Computed values

LaAsO3 [P21/m], carriers: holes; HSE06; smallest eigenvalue of the HSE06 hole effective mass tensor 0.62 m₀; HSE06-calculated hole mass m_h along the highest-mass direction 12.18 m₀; assured hole density-of-states effective mass (HSE06) 2.22 m₀; valence band complexity factor N_v*K* from HSE06 3.8; assured hole complexity factor calculated with the HSE06 hybrid functional 2.7; smallest HSE06-calculated vertical energy distance from the hole band to the next band near the VB edge 0.08 eV
Cd4ZnS5 [Cmc21], carriers: holes; HSE06; smallest eigenvalue of the HSE06 hole effective mass tensor 1.03 m₀; HSE06-calculated hole mass m_h along the highest-mass direction 1.45 m₀; assured hole density-of-states effective mass (HSE06) 1.29 m₀; valence band complexity factor N_v*K* from HSE06 1.1; assured hole complexity factor calculated with the HSE06 hybrid functional 1.1; smallest HSE06-calculated vertical energy distance from the hole band to the next band near the VB edge 0.02 eV
Hg2GeSe4 [I-4], carriers: holes; HSE06; smallest eigenvalue of the HSE06 hole effective mass tensor 0.61 m₀; HSE06-calculated hole mass m_h along the highest-mass direction 0.78 m₀; assured hole density-of-states effective mass (HSE06) 0.61 m₀; valence band complexity factor N_v*K* from HSE06 0.9; assured hole complexity factor calculated with the HSE06 hybrid functional 0.9; smallest HSE06-calculated vertical energy distance from the hole band to the next band near the VB edge 0.05 eV
Na2AuAs [Cmcm], carriers: holes; HSE06; smallest eigenvalue of the HSE06 hole effective mass tensor 0.13 m₀; HSE06-calculated hole mass m_h along the highest-mass direction 2.36 m₀; assured hole density-of-states effective mass (HSE06) 0.60 m₀; valence band complexity factor N_v*K* from HSE06 9.4; assured hole complexity factor calculated with the HSE06 hybrid functional 1.3; smallest HSE06-calculated vertical energy distance from the hole band to the next band near the VB edge 0.20 eV
AgCd2InS4 [Pmn21], carriers: holes; HSE06; smallest eigenvalue of the HSE06 hole effective mass tensor 0.89 m₀; HSE06-calculated hole mass m_h along the highest-mass direction 1.60 m₀; assured hole density-of-states effective mass (HSE06) 1.44 m₀; valence band complexity factor N_v*K* from HSE06 1.3; assured hole complexity factor calculated with the HSE06 hybrid functional 1.3; smallest HSE06-calculated vertical energy distance from the hole band to the next band near the VB edge 0.01 eV
Ag2HgSnSe2S2 [C2], carriers: holes; HSE06; smallest eigenvalue of the HSE06 hole effective mass tensor 0.75 m₀; HSE06-calculated hole mass m_h along the highest-mass direction 1.04 m₀; assured hole density-of-states effective mass (HSE06) 0.80 m₀; valence band complexity factor N_v*K* from HSE06 0.9; assured hole complexity factor calculated with the HSE06 hybrid functional 0.9; smallest HSE06-calculated vertical energy distance from the hole band to the next band near the VB edge 0.07 eV
2H-LiNbSe2 [P63/mmc], carriers: holes; HSE06; smallest eigenvalue of the HSE06 hole effective mass tensor 0.59 m₀; HSE06-calculated hole mass m_h along the highest-mass direction 0.67 m₀; assured hole density-of-states effective mass (HSE06) 0.61 m₀; valence band complexity factor N_v*K* from HSE06 1.0; assured hole complexity factor calculated with the HSE06 hybrid functional 1.0; smallest HSE06-calculated vertical energy distance from the hole band to the next band near the VB edge 0.60 eV